DFT results

[PBEsol+DMFT] nickel orthosilicate spinel, Li_Si, 1 in every 4 substituted: largest lasting magnetic moment of any d shell in the paramagnetic regime = 1.833 μ_B, largest unscreened (instantaneous) d-shell local moment = 1.884 μ_B
[PBEsol+DMFT] PtNi3Al6 (P3m1), (11-20) surface, 4.1 Å film: largest lasting magnetic moment of any d shell in the paramagnetic regime = 0.052 μ_B, largest unscreened (instantaneous) d-shell local moment = 0.953 μ_B, mass enhancement m*/m = 1.094
[PBEsol+DMFT] Nb5Si3 (P63/mcm), As substituting for Nb (8-fold site), 1 in 20: largest lasting magnetic moment of any d shell in the paramagnetic regime = 0.170 μ_B, largest unscreened (instantaneous) d-shell local moment = 1.751 μ_B
[PBEsol+DMFT] L10 CoNi (P4/mmm): largest lasting magnetic moment of any d shell in the paramagnetic regime = 1.027 μ_B, largest unscreened (instantaneous) d-shell local moment = 1.670 μ_B
[PBEsol+DMFT] KCu₂NbSe₄ (Pm), Cd_Cu (site 2 of 2), 1 in every 8 substituted: largest lasting magnetic moment of any d shell in the paramagnetic regime = 0.761 μ_B, largest unscreened (instantaneous) d-shell local moment = 1.762 μ_B
[PBEsol+DMFT] TaMoFe₄ (F4̄3m), Re_Mo, 1 in every 4 substituted: largest lasting magnetic moment of any d shell in the paramagnetic regime = 0.930 μ_B, largest unscreened (instantaneous) d-shell local moment = 2.032 μ_B
[PBEsol+DMFT] CrAs₂ (chromium diarsenide) (C2/m), (100) slab, 15.3 Å thick layer: largest lasting magnetic moment of any d shell in the paramagnetic regime = 1.814 μ_B, largest unscreened (instantaneous) d-shell local moment = 2.601 μ_B
[PBEsol+DMFT] TaVO₅ (Pnma), Ge_O (site 3 of 4), 1 in every 20 substituted: largest lasting magnetic moment of any d shell in the paramagnetic regime = 1.917 μ_B, largest unscreened (instantaneous) d-shell local moment = 2.156 μ_B
[PBEsol+DMFT] Ru₄Ir₄Co, thin (100)-oriented layer, film thickness ~8 Å, plane indexed on the ordered lattice: largest lasting magnetic moment of any d shell in the paramagnetic regime = 0.493 μ_B, largest unscreened (instantaneous) d-shell local moment = 1.651 μ_B, mass enhancement m*/m = 1.236
[PBEsol+DMFT] L12 CoPt₃, Ga_Pt, 4.17% Ga doping: largest lasting magnetic moment of any d shell in the paramagnetic regime = 1.643 μ_B, largest unscreened (instantaneous) d-shell local moment = 1.924 μ_B
[PBEsol+DMFT] K2PtCl6-type K₂RuBr₆, neutral V_Ru, 36-atom supercell: largest lasting magnetic moment of any d shell in the paramagnetic regime = 2.599 μ_B, largest unscreened (instantaneous) d-shell local moment = 2.898 μ_B
[PBEsol+DMFT] Cs₂KCr₃Te₆ (C2/m): largest lasting magnetic moment of any d shell in the paramagnetic regime = 3.478 μ_B, largest unscreened (instantaneous) d-shell local moment = 3.665 μ_B
[PBEsol+DMFT] Zr₄FeNiAs₂ (Pm): largest lasting magnetic moment of any d shell in the paramagnetic regime = 0.360 μ_B, largest unscreened (instantaneous) d-shell local moment = 1.806 μ_B, mass enhancement m*/m = 1.157
[PBEsol+DMFT] B2 PdCu (Pm-3m), Ti substituting for Pd, 1 in 16: largest lasting magnetic moment of any d shell in the paramagnetic regime = 0.221 μ_B, largest unscreened (instantaneous) d-shell local moment = 1.622 μ_B
[PBEsol+DMFT] Co2Si (Pnma), Zn substituting for Co (site 2 of 2), 1 in 16: largest lasting magnetic moment of any d shell in the paramagnetic regime = 0.343 μ_B, largest unscreened (instantaneous) d-shell local moment = 1.417 μ_B
[PBEsol+DMFT] Fe₂AlB₂ MAB phase: largest lasting magnetic moment of any d shell in the paramagnetic regime = 0.738 μ_B, largest unscreened (instantaneous) d-shell local moment = 1.795 μ_B, mass enhancement m*/m = 2.244